Simulation summary

Bis(acetylacetonato)dicarbonylruthenium adsorbed on clean (111) surface of copper (surface cell area 1.48 nm²) was studied in r2SCAN+rVV10 (remark: the adsorbed molecule has a nearly broken bond), where its minimum Ru(molecule)–Cu(surface) distance equals 2.64 Å, its minimum O(molecule)–Cu(surface) distance equals 2.06 Å, its relative lengthening of the molecule's most elongated Ru-O bond upon adsorption equals 109 % and its net charge of the adsorbed molecule by Bader charge analysis equals -0.83 e.